pristine (0001) facet of α-phase Al$_{2}$O$_{3}$, F atom (in C2F3O2; bonded to C; one of 2 alike) of reacted CF3COOH (split into C2F3O2 (on Al) and H (on O)), coverage = 0.73/nm2 | HSE06 ΔSCF on r2SCAN+rVV10 geometries (remark: its lab check passed, but had no case like this; other products may be lower) | binding energy E$_{b}$ of the fluorine 1s level with respect to the vacuum level of the surface without adsorbates (calibrated to one measured line): 694.03 eV
hydroxylated monoclinic HfO$_{2}$($\bar{1}$11) surface (2.3 terminal OH/nm², 2.3 bridging OH/nm²), F atom (bonded to C; one of 5 alike) of intact adsorbed hexafluoroacetylacetone (enol), coverage = 0.76/nm2 | PBEsol ΔSCF on r2SCAN+rVV10 geometries (remark: its lab check passed, but had no case like this; at best metastable, as a reacted form is lower; a bond of the surface opens) | binding energy E$_{b}$ of the fluorine 1s level with respect to the vacuum level of the surface without adsorbates (calibrated to one measured line): 693.47 eV